{"formula": "MgRuSi2O6", "sg": "C2/m", "xc": "DFT-PBEsol", "calculated direct band gap [eV]": 1.184}
{"formula": "MgBeGe2P4", "sg": "I-4", "case": "biaxial ε∥ = -1%, (110) plane", "xc": "SCAN0", "calculated direct band gap [eV]": 2.652}
{"formula": "scandium indium aluminum nitride ScIn3AlN5", "sg": "R3m", "xc": "DD-RSH-CAM", "calculated direct band gap [eV]": 1.651}
{"formula": "Zn2STe", "sg": "P3m1", "case": "+1.2% biaxial strain in the (11-20) plane", "xc": "HISS", "calculated direct band gap [eV]": 1.416, "total energy per atom referenced to zero strain [meV/atom]": 2.556, "⟨σ∥⟩ (tension positive) [GPa]": 1.417}
{"formula": "Al4BP5", "sg": "R3m", "xc": "evGW0@PBEsol", "calculated direct band gap [eV]": 2.047}
{"formula": "ordered Si0.5Ge0.25Sn0.25", "sg": "P-4m2", "xc": "r2SCAN+rVV10", "calculated direct band gap [eV]": 0.447}
{"formula": "MgZnHg4Se4Te2", "sg": "Cm", "case": "at 4 GPa", "xc": "HISS", "calculated direct band gap [eV]": 1.204}
{"formula": "Sc2Se3", "sg": "C2/c", "xc": "evGW0@r2SCAN", "calculated direct band gap [eV]": 2.074, "measured": "Sc2Se3 (Fddd): band gap = 2.13 eV"}
{"formula": "AlIn3N2PAs", "sg": "P1", "case": "under uniaxial strain of -3% in the [001] direction, other dimensions fixed", "xc": "M08-SO", "calculated direct band gap [eV]": 3.151}
{"formula": "CsLaSe2O8", "sg": "P-3m1", "xc": "PBE0", "calculated direct band gap [eV]": 6.945}
{"formula": "indium silicide In6Si5", "sg": "R-3c", "xc": "DFT-HSE06", "calculated direct band gap [eV]": 0.606, "orientationally averaged effective hole mass (harmonic average) [mₑ]": 0.206, "modulus of rigidity (Hill average) [GPa]": 38.80, "isotropic Young's modulus in the Voigt–Reuss–Hill (VRH) scheme [GPa]": 96.55, "elastic stiffness constant C11 [GPa]": 110.4, "elastic stiffness constant C12 [GPa]": 36.79}
{"formula": "chalcopyrite ZnSiAs2", "sg": "I-42d", "xc": "M06-SX", "calculated direct band gap [eV]": 1.801, "measured": "smallest direct gap = 2.13 eV (chalcopyrite, 300 K, A transition, pseudodirect material)"}
{"formula": "Li2H4O2BrI", "sg": "Pmm2", "case": "uniaxial strain ∥ [001]: +1%", "xc": "GW (G0W0@r2SCAN)", "calculated direct band gap [eV]": 6.461}
{"formula": "cesium yttrium thallium selenide CsY2TlSe4", "sg": "P-6m2", "case": "uniaxial strain ∥ [0001]: +1%", "xc": "DFT-HSE06", "calculated direct band gap [eV]": 3.026}
{"formula": "BaSrCa2P2O", "sg": "I4mm", "case": "uniaxial strain ∥ [001]: -0.5%", "xc": "r2SCAN+rVV10", "calculated direct band gap [eV]": 1.086}
{"formula": "Cd3PbSTe3", "sg": "P3m1", "case": "constrained to the Cd3HgSTe3 lattice", "xc": "DFT-r2SCAN", "calculated direct band gap [eV]": 1.330}
{"formula": "sodium aluminum sulfide NaAlS2", "sg": "C2", "xc": "r2SCANh", "calculated direct band gap [eV]": 4.564}
{"formula": "Li6AsBi", "sg": "P-6m2", "xc": "DFT (LDA)", "calculated direct band gap [eV]": 1.206}
{"formula": "Ge2N2O", "sg": "Imm2", "case": "+1.6% biaxial strain in the (001) plane", "xc": "DFT-HSE06", "calculated direct band gap [eV]": 4.326}
{"formula": "Cs2PtF4Cl2", "sg": "I4/mmm", "case": "uniaxial strain ∥ [001]: +1%", "xc": "r2SCAN+SOC", "calculated direct band gap [eV]": 2.162}
{"formula": "ordered MgSe0.5Te0.5", "sg": "P3m1", "case": "biaxial ε∥ = -1%, (0001) plane", "xc": "DFT-r2SCAN", "calculated direct band gap [eV]": 2.369}
{"formula": "Au2CdGeS3Se", "sg": "Cm", "xc": "LC-ωPBE", "calculated direct band gap [eV]": 6.012}
{"formula": "SnSc4Se7", "sg": "P-3m1", "xc": "DFT-HSE06", "calculated direct band gap [eV]": 1.908}
{"formula": "Sc2TeSe3", "sg": "P1", "case": "-3% biaxial strain in the (010) plane", "xc": "r2SCANh", "calculated direct band gap [eV]": 1.186}